First-principles data

Crystal	Symmetry	Case	Theory	Nearest-neighbor distance of Fe in bulk, q = -1 [Å]	q_Löwdin(Fe), bulk, defect charge -1 [e]	Local magnetic moment of Fe in the bulk host, charge state -1 (Hirshfeld partitioning) [Bohr magnetons]
cubic GaSb (gallium(III) antimonide)	F-43m	Fe on Ga's site at the Sb core of the 90° Shockley partial, Burgers vector 1/6⟨112⟩, line along ⟨110⟩, glide plane (111), core structure: glide set, with the double-period reconstruction, one defect per 17.3 Å of line	DFT-r2SCAN	2.61	0.85	3.32